Y3Cu4Ga4 (space group Immm)
functional: r²SCAN
D(EF): 0.73 per eV per atom

NpRu2 (space group Fd-3m)
functional: r²SCAN
D(EF): 0.96 per eV per atom

Y4HfN5 (space group I4)
functional: r²SCAN
D(EF): 0.14 per eV per atom

Ca2RuIr3Ga4 (space group P-4m2)
functional: r²SCAN
D(EF): 0.45 per eV per atom

AgAuZn4 (space group F-43m)
functional: r²SCAN
D(EF): 0.16 per eV per atom

V5Al2 (space group C2/m)
functional: r²SCAN
D(EF): 0.58 per eV per atom

Zr3NiPd3As4 (space group Pm)
functional: r²SCAN
D(EF): 0.11 per eV per atom

RhBi3Te (space group P21/m)
functional: r²SCAN+rVV10
D(EF): 0.51 per eV per atom